compound & symmetry & functional & cell volume per atom [Å^3/atom] \\
\hline
ordered AlSe0.75S0.25 & P3m1, no. 156 & PET-OMat-S+D3(BJ) (machine-learned potential) & 24 \\